Simulation summary

When C3H4KN3O4 (space group C2/m) is calculated with r2SCAN+rVV10, the K 3p electron count per atom (filled states) is 6.0, the centre of gravity of the occupied K 3p states with respect to the top of the valence band is -10.48 eV, the C 2p electron count per atom (filled states) is 1.8, the centre of gravity of the occupied C 2p states with respect to the top of the valence band is -6.25 eV, the O 2p electron count per atom (filled states) is 4.8 and the centre of gravity of the occupied O 2p states with respect to the top of the valence band is -2.63 eV.
We ran r²SCAN on YPd2Zn10 (space group Fmmm, no. 69) and found that its Y 4d electron count per atom (filled states) is 2.7, its occupied Y 4d band center relative to the Fermi level is -2.20 eV, its Pd 4d electron count per atom (filled states) is 9.5, its occupied Pd 4d band center relative to the Fermi level is -3.40 eV, its Zn 3d electron count per atom (filled states) is 10 and its occupied Zn 3d band center relative to the Fermi level is -7.54 eV.
When CoTi3Sn2(PO4)6 (space group P1) is calculated with r2SCAN+U, the Sn 5p electron count per atom (filled states) is 0.9, the centre of gravity of the occupied Sn 5p states with respect to the top of the valence band is -3.54 eV, the P 3p electron count per atom (filled states) is 1.0, the centre of gravity of the occupied P 3p states with respect to the top of the valence band is -6.00 eV, the O 2p electron count per atom (filled states) is 5.0 and the centre of gravity of the occupied O 2p states with respect to the top of the valence band is -3.79 eV.
When CsPdHg3 (space group Pm-3m) is calculated with r²SCAN, the Cs 5p electron count per atom (filled states) is 6.0, the occupied Cs 5p band center relative to the Fermi level is -10.36 eV, the Pd 4d electron count per atom (filled states) is 9.6, the occupied Pd 4d band center relative to the Fermi level is -2.88 eV, the Hg 5d electron count per atom (filled states) is 10 and the occupied Hg 5d band center relative to the Fermi level is -7.49 eV.
When C15H8FNO2 (space group P-1) is calculated with r2SCAN+rVV10, the C 2p electron count per atom (filled states) is 2.6, the centre of gravity of the occupied C 2p states with respect to the top of the valence band is -5.31 eV, the H 1s electron count per atom (filled states) is 0.7, the centre of gravity of the occupied H 1s states with respect to the top of the valence band is -6.35 eV, the O 2p electron count per atom (filled states) is 4.4 and the centre of gravity of the occupied O 2p states with respect to the top of the valence band is -4.56 eV.
When Y2Si3O3N4 (space group P-421m) is calculated with r²SCAN, the N 2p electron count per atom (filled states) is 4.5 and the centre of gravity of the occupied N 2p states with respect to the top of the valence band is -2.51 eV.
When Zr6CoPt2 (space group Amm2, no. 38) is calculated with r²SCAN, the Zr 4d electron count per atom (filled states) is 3.1, the occupied Zr 4d band center relative to the Fermi level is -1.96 eV, the Co 3d electron count per atom (filled states) is 7.9, the occupied Co 3d band center relative to the Fermi level is -2.35 eV, the Pt 5d electron count per atom (filled states) is 8.8 and the occupied Pt 5d band center relative to the Fermi level is -3.99 eV.
When La(NO3)3 (space group P21/c, no. 14) is calculated with r2SCAN+rVV10, the La 5d electron count per atom (filled states) is 1.1, the centre of gravity of the occupied La 5d states with respect to the top of the valence band is -4.04 eV, the La 4f electron count per atom (filled states) is 0.2, the centre of gravity of the occupied La 4f states with respect to the top of the valence band is -2.10 eV, the N 2p electron count per atom (filled states) is 1.8 and the centre of gravity of the occupied N 2p states with respect to the top of the valence band is -7.51 eV.
We ran r2SCAN+rVV10 on RbGdS2 (space group R-3m, no. 166) and found that its Rb 4p electron count per atom (filled states) is 6.0, its centre of gravity of the occupied Rb 4p states with respect to the top of the valence band is -10.05 eV, its Gd 5d electron count per atom (filled states) is 1.8, its Gd 4f electron count per atom (filled states) is 7.1, its centre of gravity of the occupied Gd 4f states with respect to the top of the valence band is -3.75 eV and its S 3p electron count per atom (filled states) is 4.9.
We ran r²SCAN on Cd5(AsO4)3Cl (space group P63/m, no. 176) and found that its O 2p electron count per atom (filled states) is 5.1, its centre of gravity of the occupied O 2p states with respect to the top of the valence band is -2.77 eV, its Cl 3p electron count per atom (filled states) is 5.7 and its centre of gravity of the occupied Cl 3p states with respect to the top of the valence band is -1.96 eV.
We ran r²SCAN on Sc4CoPd2 (space group R-3m, no. 166) and found that its Sc 3d electron count per atom (filled states) is 1.8, its occupied Sc 3d band center relative to the Fermi level is -1.89 eV, its Co 3d electron count per atom (filled states) is 7.9, its occupied Co 3d band center relative to the Fermi level is -1.79 eV, its Pd 4d electron count per atom (filled states) is 9.2 and its occupied Pd 4d band center relative to the Fermi level is -3.95 eV.
We ran r²SCAN on La4InAl3 (space group R-3m, no. 166) and found that its In 5p electron count per atom (filled states) is 1.9, its occupied In 5p band center relative to the Fermi level is -1.55 eV, its Al 3p electron count per atom (filled states) is 1.9 and its occupied Al 3p band center relative to the Fermi level is -1.45 eV.
When TiW (space group Pmma, no. 51) is calculated with r²SCAN, the Ti 3d electron count per atom (filled states) is 2.9, the occupied Ti 3d band center relative to the Fermi level is -1.42 eV, the W 5d electron count per atom (filled states) is 5.1 and the occupied W 5d band center relative to the Fermi level is -2.11 eV.
We ran r2SCAN+rVV10 on C6H4ClCu2N5 (space group Cc, no. 9) and found that its H 1s electron count per atom (filled states) is 0.6, its centre of gravity of the occupied H 1s states with respect to the top of the valence band is -7.10 eV, its Cl 3p electron count per atom (filled states) is 5.7 and its centre of gravity of the occupied Cl 3p states with respect to the top of the valence band is -3.48 eV.
When MgPd2Pt4 (space group C2/m, no. 12) is calculated with r²SCAN, the Pd 4d electron count per atom (filled states) is 9.4, the occupied Pd 4d band center relative to the Fermi level is -2.74 eV, the Pt 5d electron count per atom (filled states) is 9.0 and the occupied Pt 5d band center relative to the Fermi level is -3.13 eV.
When TbRu2Ge2 (space group I4/mmm, no. 139) is calculated with r²SCAN, the Ge 4p electron count per atom (filled states) is 2.8 and the occupied Ge 4p band center relative to the Fermi level is -3.55 eV.